Computed values

| compound | symmetry | method | result |
|---|---|---|---|
| tetragonal ZrW<sub>2</sub>O<sub>6</sub> | P4<sub>2</sub>/mnm, #136 | DFT (r2SCAN) | shear modulus of elasticity 95 GPa; Young's modulus E 252 GPa |
| trigonal PdZrS<sub>2</sub> | P3m1, #156 | DFT (r2SCAN) | shear modulus of elasticity 29 GPa; Young's modulus E 78 GPa |
| rhombohedral Al<sub>4</sub>B<sub>6</sub>O<sub>15</sub> | R3, #146 | r2SCAN0 | net magnetization 0.0 μ_B/atom |
| rhombohedral NiMnFe<sub>2</sub>O<sub>6</sub> | R3, #146 | DFT (PBE) | D<sub>calc</sub> 5.44 g/cm3; energy relative to competing phases 42 meV/atom; cohesive energy of the solid 4.99 eV/atom |